Calculated properties

With r2SCAN meta-GGA, we obtain for Pb impurity at the Σ7 (321)[-111] symmetric tilt grain boundary of face-centered cubic Au (substitutional at an Au site 2.6 Å from the GB plane, one solute per 0.95 nm²) (remark: this method missed its lab check) an energy of the segregated solute minus that of the solute on a substitutional site in bulk Au of -0.29 eV.